Computed values

Formula; System; Method; Remark; Energy required to remove the H atom to a free atom, with the Fermi level at the CBM of amorphous In3GaZn2O8 [eV]
an O vacancy with added H near the interface of amorphous Al2O3 on amorphous In3GaZn2O8; 5.2 Å into the amorphous Al2O3 from interface 1; HISS; "one site in one model; the defect moves or rebonds away from this site; a lower state of another sort isn't counted; a lower structure may be missing; the passivant doesn't stay bonded at the defect; includes a wider rearrangement of the stack; not checked against measurements"; 2.84